First-principles data

DD-PBE0 on HSE06 geometries run on wurtzite gallium nitride, Ga-on-N antisite defect, charge -1, spin 1/2, about Cs symmetry, nucleus: Ga with 4 Ga at 2.20 to 2.26 Å, part of the defect and with the most spin (remark: the isotropic part lacks core polarization) finished: A_iso(⁶⁹Ga) = -74.3 MHz, dipolar hyperfine coupling T(⁶⁹Ga) (A∥ = A_iso + 2T) = 136 MHz